First-principles data

When Hf2Zr2C3N (space group R-3m, no. 166) (-3.6% biaxial strain parallel to (0001)) is calculated with LAK, the DOS near EF (about ±0.2 eV) is 0.150 states/eV per atom.

When YSc2N3 (space group P-3m1, no. 164) (-2.4% biaxial strain parallel to (0001)) is calculated with GGA-PBEsol, the calculated E_gap is 0.00 eV.

We ran GGA-PBE on Mg2Cu5 (space group I4/mmm) (+3% biaxial strain in the (001) plane, other dimensions held) and found that its mean nearest-neighbour (NN) spacing is 2.655 Å, its d_min(Mg–first shell) is 2.775 Å and its longest center-to-vertex distance in the Mg coordination polyhedron is 3.311 Å.

When Sr2ScNbO6 (space group Pmm2, no. 25) is calculated with GGA-PBEsol, the atomic volume is 13.2 Å³ per atom.

When LuAgV4O12 (space group P-1, no. 2) (+1% biaxial strain in (001), no Poisson relaxation) is calculated with GGA-PBEsol, the calculated lowest direct bandgap is 1.568 eV.

When ScIrSi3 (space group I4mm, no. 107) is calculated with GGA-PBEsol, the formation energy from the elements is -0.68 eV/atom.

When CeTi2Ga2Sb (space group P4mm) (at 0.5 GPa) is calculated with GGA-PBE, the lattice constant a is 4.081 Å, the lattice constant c is 7.732 Å, the volumetric mass density is 6.409 g/cm3, the mean nearest-neighbour (NN) spacing is 2.783 Å, the d_min(Sb–first shell) is 2.923 Å and the longest center-to-vertex distance in the Sb coordination polyhedron is 3.099 Å.

When a 2D form of HfSSe is calculated with HSE06@PBE, the calculated E_gap is 1.58 eV.

When InAl3AsBi3 (space group Cm) (+2.4% biaxial strain in the (001) plane) is calculated with GGA-PBEsol, the atomic volume is 31.5 Å³ per atom.

When Ca3ZnCu2O6 (space group P2/m) is calculated with GGA-PBE, the mean distance d_avg of the 4 nearest atoms from the Zn site is 1.981 Å.

We ran GGA-PBE on In3GaP4 (space group Pm) and found that its reciprocal of the direction-averaged inverse hole effective mass is 0.141 mₑ.

When NbSnS4 (space group P2/m, no. 10) (uniaxially strained by -2.25% along [010], zero transverse strain) is calculated with PBE+D3(BJ), the DOS near EF (about ±0.2 eV) is 0.406 states/eV per atom and the uniaxial stress σ (positive in tension) is -2.987 GPa.